First-principles data

| Crystal | System | Method | Remark | Quadrupole coupling C_Q of ¹⁷O [MHz] |
|---|---|---|---|---|
| amorphous InGaZnO4 | O atom (bonded to 1 In, 1 Ga and 1 Zn; 2.80 Å from the defect) at an O vacancy holding two H (charge 0; as two H on metals; the missing O was bonded to 3 In and 1 Ga; nearest metals Ga at 1.7 Å, In at 2.1 Å, In at 2.3 Å, In at 2.6 Å and Zn at 3.4 Å) | HSE06 on r2SCAN geometries | such values missed their lab check; a learned potential made the glass | 5.81 |